Crystal & Case & Theory & Remark & A_iso(⁶⁹Ga) [MHz] & Anisotropic part (A∥ − a_iso)/2 of the ⁶⁹Ga hyperfine interaction [MHz] \\
\hline
rock-salt magnesium oxide & (N_O–Ga_Mg) defect complex, charge +1, spin 1/2, about C2v symmetry, nucleus: Ga with 1 N at 1.99 Å and 5 O at 2.02 to 2.06 Å, part of the defect, 1.99 Å from the atom with the most spin & DFT-HSE06 & the isotropic part lacks core polarization & -107 & 0.97 \\